Computed values

crystal, space group, case, experiment, functional, ΔHf [eV/atom]
rhombohedral Hf2Ti3Rh, "R-3m, No. 166", -, -, SevenNet-0 (machine-learned potential), -0.3
galena (PbS), Fm-3m, -, formation enthalpy = -100 kJ/mol (298 K), DFT-HSE06, -0.6
GdScCu4, Pmna, 2 + 2 superlattice, -, DFT-HSE06, -0.2
trigonal La2AuZnSiGe, "P3m1, No. 156", superlattice with 2/2 periodicity, -, DFT-r2SCAN, -0.8